Calculated properties

Calculations on AsMgP (#33) with HSE06 yield a computed least direct gap of 2.09 eV.
Calculations on BaO8Ta2Th (#82) with HSE06 yield a computed least direct gap of 6.11 eV.
Calculations on BrIZr (#11) with HSEsol yield a computed least direct gap of 1.00 eV, a density of 5.41 g/cm³ and an energy above competing phases of 18 meV/atom.
Calculations on Br4I2PdRb2 (#139) with r2SCAN+rVV10 yield a computed least direct gap of 0.75 eV.
Calculations on As4CdGa4S (#160) with HSE06 yield a computed least direct gap of 1.24 eV.
With HSE06, we obtain for Br6MgRaRb2 (#225) a computed least direct gap of 4.87 eV.
With r2SCAN, we obtain for Cs3H6In (#12) a computed least direct gap of 2.27 eV.
Calculations on Cl5CsSr2 (#123) with HSE06 yield a computed least direct gap of 6.29 eV.